{"compound": "hydroxylated (101) face of α-cristobalite SiO₂ with 4.9 OH nm⁻² present as single silanols", "system": "band of the rock of CH3 bonded to N (mixed with the antisymmetric deformation of CH3 bonded to N; the highest in wavenumber of 3 such; one mode per cell) at the reacting site before the step O-Hf(C5H5)(NMe2)(OH)* + H2O → O-Hf(C5H5)(OH)2* + HNMe2 (earlier: HfCp(NMe2)3 binds at O-H and loses NMe2 as HNMe2, then H2O replaces the grafted group's NMe2 with OH, releasing HNMe2), lateral cell size 1.6 nm²", "method": "rev-vdW-DF2", "remark": "such values missed their lab check in r2SCAN+rVV10", "harmonic frequency [1/cm]": 1234}
{"compound": "decomposition SiH₃SiH* → SiH₃* + SiH* on MoSi₂(110) (tetragonal, Mo/Si-terminated)", "method": "harmonic transition-state theory on optB88-vdW//rev-vdW-DF2", "remark": "the same calculation in rev-vdW-DF2 missed its lab check on barriers", "log10 kf(200 °C) in s⁻¹": 6.8, "log10 kf(300 °C) in s⁻¹": 7.9, "log10 kf(400 °C) in s⁻¹": 8.7, "log10 kb (s⁻¹ per site, unit coverages) at 300 °C": 8.4}
{"compound": "TiAl3", "space_group": "I4/mmm", "system": "D022 structure, in tension along [001], other stresses relaxed", "method": "r2SCAN meta-GGA", "transverse strain perpendicular to the loading direction and to [100] at 15% tensile strain [%]": -1.3, "transverse strain perpendicular to the loading direction and to [100] at 17.5% tensile strain [%]": -1.3, "transverse strain perpendicular to the loading direction and to [100] at 20% tensile strain [%]": -1.4}
{"compound": "monoclinic HfO₂", "space_group": "P2₁/c", "system": "nitrogen–barium defect pair (NO–BaHf), most stable configuration of each charge state", "method": "DD-r2SCAN", "remark": "the supercell may bias an open shell's anisotropy; not checked against measurements", "slope of defect formation energy vs. (001) biaxial tensile strain, charge state +2, Fermi level at VBM [meV/%]": -319, "strain derivative of the defect formation energy under uniaxial tension along [100], charge state +2, Fermi level at the VBM [meV/%]": -63}
{"compound": "rutile SnO2", "space_group": "P42/mnm", "system": "W on Sn's site, charge +1, spin 1/2, about D2h symmetry, nucleus: O with 1 W at 1.95 Å and 2 Sn at 2.15 Å, 1.95 Å from the atom with the most spin, mean of 2 alike", "method": "HSE06 hybrid DFT", "remark": "sensitive to the k-mesh", "oxygen-17 hyperfine interaction tensor eigenvalue closest to zero [MHz]": -0.09, "¹⁷O HFC principal value Aii (second largest in magnitude) [MHz]": 1.82, "¹⁷O HFC principal value Aii (greatest in magnitude) [MHz]": 4.87, "core-polarization contribution to the ¹⁷O isotropic hyperfine coupling constant [MHz]": -2.05}
{"compound": "scission of surface-bound RhCl(PF₃)₂ into surface-bound RhCl(PF₃) and PF₃ on Rh(211) predosed with Al to 5.6 atoms/nm²", "system": "simulation cell of 1.78 nm² in the surface plane", "method": "optB88-vdW//rev-vdW-DF2", "remark": "the same calculation in rev-vdW-DF2 missed its lab check on clean surfaces' barriers", "transition-state level on the energy profile, with the gas-phase reactant as zero [eV]": -3.54}
{"compound": "amorphous ternary oxide containing gallium and zinc in a mole ratio of 5 to 1", "system": "O atom (neighbours Ga at 1.91 Å (which has 4 O), Zn at 2.03 Å (4 O), Ga at 2.13 Å (5 O), Ga at 2.21 Å (5 O); 3.1 Å from the defect) at an O vacancy (charge +2; the missing O was bonded to 2 Ga and 1 Zn; nearest metals Zn at 2.2 Å, Ga at 2.4 Å, Ga at 2.9 Å, Zn at 3.3 Å and Ga at 3.3 Å), 1 eV line broadening, absolute energy scale set by the measured peak of ZnO", "method": "r2SCAN with half a core hole", "remark": "not checked against measurements; a learned potential made the glass; includes a lasting rearrangement of the glass", "O K-edge σ_abs at peak 1 of 3 [Mb]": 1.45, "X-ray absorption cross-section σ at the 2nd of 3 O K-edge peaks [Mb]": 0.87, "σ_peak (O K-edge XAS, peak 3 of 3) [Mb]": 0.87}
{"compound": "clean (111)B surface of InAs with 2×2 reconstruction", "system": "reaction In(CH3)3(g) → In(CH3)2* + CH3* (dissociative adsorption) at two atoms of one trimer (bare As and bare As), 1.92 nm² slab cell", "method": "rev-vdW-DF2//r2SCAN+rVV10", "remark": "r2SCAN+rVV10 missed its lab check on barriers", "transition-state energy relative to the adsorbed state [eV]": 1.04, "transition state energy with respect to the isolated reactants [eV]": 0.48, "overall activation energy, largest rise from any state to a later one [eV]": 1.04}